First-principles data

crystal, case, functional, remark, result
OH-functionalized amorphous SiO2 (4.1 groups/nm²), "reaction O-H* + O-B(NMe2)2* → (O)2B(NMe2)* + HNMe2 (later ligand exchange; following O-H* + B(NMe2)3 → O-B(NMe2)2* + HNMe2; the grafted B is bonded to one O of the surface), calculated in a cell of 1.45 square nanometers", transition-state theory on HSE06-D3(BJ)//r²SCAN+rVV10 with a CCSD(T) cluster correction, r2SCAN+rVV10 missed its lab check on barriers; one patch of a glass that a learned potential made, "log₁₀ k at 100 °C (barrier crossing, k in s⁻¹) 3.6; log₁₀ k at 200 °C (barrier crossing, k in s⁻¹) 5.5; log₁₀ k at 300 °C (barrier crossing, k in s⁻¹) 6.8; log₁₀ k at 400 °C (barrier crossing, k in s⁻¹) 7.6"
Si(111):OH (one OH bound to each first-layer Si), "etch step (*Si)3Si(OH) + HBr(g) → (*Si)3SiBr + H2O(g) (HBr replacing OH), computational cell spanning 1.15 nm² in the surface plane", transition-state theory on HSE06-D3(BJ)//r²SCAN+rVV10, r2SCAN+rVV10 missed its lab check on barriers; a higher saddle may lie on the way; the saddle covers only a later part of the step, log base 10 of the per-second reaction rate constant of the adsorbed species at 25 °C 1.6; log base 10 of the per-second reaction rate constant of the adsorbed species at 250 °C 6.3; log base 10 of the per-second reaction rate constant of the adsorbed species at 600 °C 8.7
"mixed SH- and H-terminated Ge(100)-(2×1), one of each on every dimer, SH all on one side of the dimer row", "reaction S-H* + Si2Cl6 → S-Si(SiCl3)Cl2* + HCl (first ligand exchange; SiCl3 = trichlorosilyl), cell cross-section 1.28 nm² parallel to the surface", transition-state theory on rev-vdW-DF2//r²SCAN+rVV10, r2SCAN+rVV10 missed its lab check on barriers, "log10[k(300 °C)/s⁻¹], starting from the adsorbed state 4.5; log10[k(400 °C)/s⁻¹], starting from the adsorbed state 5.6"